Calculated properties

Calculations on P incorporated on the As sublattice in zinc-blende indium arsenide (1 × 10²⁰ neutral defects per cubic centimeter) with PBEsol (partly with r2SCAN force constants) + T-matrix and Boltzmann transport (remark: the same calculation in r2SCAN missed its lab check; the host's gap nearly or wholly closes in this functional) yield a 300 K lattice thermal conductivity with phonon MFPs boundary-limited to 20 nm of 3.05 W/(m K), a 300 K lattice thermal conductivity with phonon MFPs boundary-limited to 100 nm of 6.48 W/(m K) and a 300 K lattice thermal conductivity with phonon MFPs boundary-limited to 1000 nm of 12.7 W/(m K). Calculations on tetragonal (P42/nmc) HfO2 with Mo on 12.5% of the cation sites and compensating vacancies on 6.25% of the cation sites (stress-free, one quasi-random Hf26Mo4O64 cell) with r2SCAN+rVV10 (remark: the tetragonal cell is distorted, and is tetragonal only on average) yield an effective coordination number of Mo of 4.8, a mean bond length around Mo of 1.848 Å, an effective coordination number of Hf of 6.7, a mean bond length around Hf of 2.132 Å, an effective coordination number of O of 2.9 and a mean bond length around O of 2.070 Å. With PBEsol ΔSCF on r2SCAN+rVV10 geometries, we obtain for an O atom (in Cl3GaHHfO2; bonded to H and Ga; accepting an H bond from O) of the adsorbed product of the step Ga-O-H* + HfCl4 → Ga-O-HfCl3* + HCl (earlier: GaMe3 binds at O-H and loses Me as CH4, then H2O replaces the grafted group's Me with OH, releasing CH4 (twice)) on (101) face of alpha-cristobalite SiO2 carrying 4.9 hydroxyls per square nanometre as single silanols (adsorption density 0.61 nm⁻²) (remark: not checked against measurements; the product may have lower forms) an oxygen 1s core-electron binding energy shift (ΔCEBE) from O bonded to 2 H in gaseous H2O of -1.98 eV. Calculations on gaseous MoO2Cl with PBE0-D3(BJ) yield a distance from the Mo center to the coordinated Cl atom of 2.259 Å, a distance from the Mo center to the coordinated O atom of 1.671 Å, a q(Mo) from IAO population analysis, central atom of 1.42 e and a net Bader charge on the Mo center of 2.16 e. Calculations on HfGe2 (Cmcm) (r2SCAN structure, axes c < a < b) with LAK + Boltzmann transport with a constant relaxation time (remark: the same calculation in r2SCAN missed its lab check on Hall coefficients for a constant mean free path; so anisotropic that a polycrystal's value can lie far from the mean) yield an ordinary Hall coefficient for B ∥ a and ω_cτ ≪ 1 at 295 K (R_H < 0 for electrons) of -23.2 ×10⁻¹⁰ m³/C, a weak-field ordinary Hall coefficient at 295 K with the magnetic field along the b axis of -4.46 ×10⁻¹⁰ m³/C, an ordinary Hall resistivity per unit field ρ_H/B at 295 K for weak B along c (negative for electron-like conduction) of -27.0 ×10⁻¹⁰ m³/C and an orientation-averaged normal Hall coefficient at 295 K (low field, negative for n-type conduction) of -18.2 ×10⁻¹⁰ m³/C. Calculations on the initial uptake of (cyclopentadienyl)tris(dimethylamido)hafnium after the inhibitor (dimethylamino)trimethylsilane (100 Pa; a layer with a one-molecule gap in each cell wherever it stays) on clean copper (111) versus OH-terminated amorphous HfO2 (6.7 OH/nm²) (precursor partial pressure 10 Pa) with transition-state theory on rev-vdW-DF2//r2SCAN+rVV10 (no better than guessing on published processes) (remark: this method missed its lab check on sticking probabilities; first steps on ideal surfaces, not a film's selectivity; one patch of a glass that a learned potential made; this approach missed its lab check on selectivity; uptake on Cu(111) may be too high; uptake on HfO2 is rough) yield a log10 uptake rate on Cu(111) minus log10 uptake rate on HfO2 at 150 °C of 9.2 and a log10 uptake rate on Cu(111) minus log10 uptake rate on HfO2 at 250 °C of 8.3. Calculations on AlMe3 adsorbed on a free monolayer of WS2 (coverage 0.72 per nm², intact) with ωB97M-V//r2SCAN+rVV10 (remark: not checked against measurements; counts from the monomer, though the vapour can be largely dimers) yield an E_ads (negative for stable adsorption) of -0.61 eV. Calculations on gaseous SeEtF (name: ethylfluoroselenium) with ωB97X-D3(BJ) yield a Se Hirshfeld charge of 0.16 e, a Hirshfeld charge of the ethyl ligand of 0.03 e and a F Hirshfeld charge of -0.18 e. With HSE06, we obtain for As incorporated on the Zr sublattice in baddeleyite (zirconia) (charge 0, spin 1/2, about C1 symmetry, nucleus: Zr with 7 O at 2.04 to 2.27 Å, 3.68 Å from the atom with the most spin) (remark: this charge is never the stable one; the isotropic part is numerically unsure by about 3 MHz; the isotropic part lacks core polarization) a ⁹¹Zr Fermi contact term A_iso of -6.88 MHz. Calculations on fcc Rh Σ3(111)[1-10] symmetrical tilt grain boundary with W solute (one Rh atom replaced by solute per 0.75 nm² of GB, 2.2 Å from the boundary plane) with r²SCAN (remark: this method missed its lab check) yield a segregation energy relative to a substitutional site in bulk Rh (negative = favorable segregation) of -0.06 eV. With optB88-vdW//rev-vdW-DF2, we obtain for the loss of the acetylacetonate ligand from Al(CH3CH(CH2)CH3)(acac)* to give Al(CH3CH(CH2)CH3)* and acac* on Al/Sc-terminated Al3Sc(111) (acac: acetylacetonate) (remark: this method puts whole depositions too far uphill) a reaction energy relative to isolated adsorbed species, without coadsorbate interactions of 0.18 eV. With ωB97M-V//ωB97X-D3(BJ), we obtain for the gas-phase dissociative ionization e⁻ + EtC≡CEt → CH3CH2CCCH2CH2⁺ (rearranged) + H + 2 e⁻ (parent molecule: 3-hexyne) a thermochemical threshold E_th(0 K) of 10.78 eV. Calculations on a P interstitial in rutile magnesium fluoride (P42/mnm) with DD-RSH-CAM (remark: a lower state may be missing; this method missed its lab check on levels) yield a zero-phonon line for hole capture in charge state +2 of 7.55 eV, a d_FC (hole capture, initial charge state +2) of 3.59 eV, a mean phonon energy ħω for hole capture at q = +2 of 50 meV, a lower bound on the electron–phonon coupling strength (Huang–Rhys S) for hole capture at defect charge +2 of 72.0, a classical energy barrier for hole capture by multiphonon emission at charge +2 of 1.09 eV and a peak emission energy E_em for hole capture at charge +2 (if radiative) of 3.96 eV. Calculations on surface decomposition of SiBr2* to SiBr* + Br* on the Si termination of TiSi2(111) in the C54 phase with r2SCAN+rVV10//rev-vdW-DF2 (remark: not checked against measurements) yield a reaction energy relative to isolated adsorbed species, without coadsorbate interactions of 0.03 eV. With transition-state theory on optB88-vdW//r2SCAN+rVV10, we obtain for bis(ethylcyclopentadienyl)ruthenium adsorbed on amorphous InGaZnO4 with 6.9 OH per nm² (1.16 nm² cell) (remark: not checked against measurements; crowded by its periodic images; one patch of a glass that a learned potential made; the slab has a lower form) an Arrhenius desorption activation energy of the intact molecule at 250 °C of 1.30 eV, a log10 of the first-order rate constant for molecular desorption in s⁻¹ at 150 °C of 2.5, a log10 of the first-order rate constant for molecular desorption in s⁻¹ at 250 °C of 5.4, a log10 of the first-order rate constant for molecular desorption in s⁻¹ at 350 °C of 7.4 and a log10 of the first-order rate constant for molecular desorption in s⁻¹ at 450 °C of 8.8. Calculations on Si2H6(ads) → 2 SiH3(ads) on Mo(110) with 7.1 preadsorbed F atoms per nm² (slab cell with a surface area of 1.12 nm²) with harmonic transition-state theory on r2SCAN+rVV10//rev-vdW-DF2 (remark: the same calculation in rev-vdW-DF2 missed its lab check on clean surfaces' barriers; the layer rearranges into a higher form than its reference, and a lower one may exist; an adsorbed state may be short-lived; further bonds break past the saddle) yield a log10(k_rev/s⁻¹) at 300 °C, per site at unit coverages of -2.1.